Calculations on CsCuO [I4/mmm] (temperature: 300) with HSE06 yield a lattice thermal conductivity in its best direction at 300 K by the Boltzmann equation in HSE06 of 0.91 W/(m K), a mean lattice thermal conductivity with one isotope of each element at 300 K by the Boltzmann equation in HSE06 of 0.88 W/(m K), a share of the heat-carrying phonons' scattering that is by four-phonon collisions at 300 K by the Boltzmann equation in HSE06 of 15.0 %, a free path beyond which half of the heat is carried at 300 K by the Boltzmann equation in HSE06 of 9.1 nm, a lattice thermal conductivity along a at 300 K by the Boltzmann equation in HSE06 of 0.86 W/(m K) and a lattice thermal conductivity along b at 300 K by the Boltzmann equation in HSE06 of 0.86 W/(m K).
With HSE06, we obtain for orthorhombic B4CrNd [Cmmm, No. 65] (temperature: 300) (remark: without scattering by electrons or spins, k-mesh untested; metallic, and in good metals electrons carry most of the heat; the lattice part leaves out scattering by electrons, so may be too high) a lattice thermal conductivity in its best direction at 300 K by the Boltzmann equation in HSE06 of 48.96 W/(m K), a mean lattice thermal conductivity with one isotope of each element at 300 K by the Boltzmann equation in HSE06 of 44.70 W/(m K), a lattice thermal conductivity along a at 300 K by the Boltzmann equation in HSE06 of 33.93 W/(m K), a lattice thermal conductivity along b at 300 K by the Boltzmann equation in HSE06 of 35.76 W/(m K) and a lattice thermal conductivity along c at 300 K by the Boltzmann equation in HSE06 of 48.96 W/(m K).